Computed values

When BN (F-43m) (in shear on (111) along [-1-12], other stresses relaxed) is calculated with r2SCAN, the interatomic distance of the most elongated B-N neighbor pair at 0% applied shear strain is 1.563 Å, the interatomic distance of the most elongated B-N neighbor pair at 1.4% applied shear strain is 1.563 Å, the interatomic distance of the most elongated B-N neighbor pair at 3.5% applied shear strain is 1.565 Å, the interatomic distance of the most elongated B-N neighbor pair at 7% applied shear strain is 1.569 Å, the interatomic distance of the most elongated B-N neighbor pair at 10.5% applied shear strain is 1.577 Å and the interatomic distance of the most elongated B-N neighbor pair at 14% applied shear strain is 1.590 Å.